Calculated properties

hexagonal ordered Cd0.8Hg0.2Se in #186 by DFT-LDA => average volume per atom 27.7 A^3/atom
monoclinic ordered WS1.75Te0.25 in #8 by PBE+D3(BJ) => theoretical minimum vertical band gap 1.482 eV
rhombohedral CdHfCl6 in #166 by DFT-LDA (remark: doubtful: it includes the strain energy of another functional's geometry) => formation energy from the elements -1.65 eV/atom
rhombohedral ordered InP0.25As0.25Sb0.5 in #160, -1% biaxial strain parallel to (0001) by PBE+D3(BJ) (remark: doubtful) => DOS within ~0.2 eV of E_F 0.051 states/eV per atom